Simulation summary

Formula; Case; Theory; Remark; ΔEFS vs. DB⁰ + HCl(g) [eV]
threefold-coordinated Ge atom with one dangling bond and three Ge neighbours, near the interface between GeO2 and Ge(001); 1.5 Å into the Ge from interface 2, total charge 0, reaction: Ge• + HCl → Ge-Cl + H; HSE06; "one path at one site in one model; the released atom ends up bonded, not free; an end point may not be fully relaxed; not checked against measurements"; 1.42
silicon dangling bond with O_2Ge back-bonds near the interface of a SiO2 layer on Ge(001); 1.1 Å into the amorphous SiO2 from interface 2, total charge 0, reaction: Si• + HCl → Si-Cl + H; r²SCAN+rVV10; "one path at one site in one model; the products have a lower arrangement; not checked against measurements"; 0.16
Si dangling bond bonded to two O atoms and one Si atom near the interface between SiO2 and Si(111); 1.4 Å into the amorphous SiO2 from interface 1, total charge 0, reaction: Si• + HCl → Si-Cl + H; HSE06; "one path at one site in one model; the released atom ends up bonded, not free; an end point may not be fully relaxed; not checked against measurements"; -0.67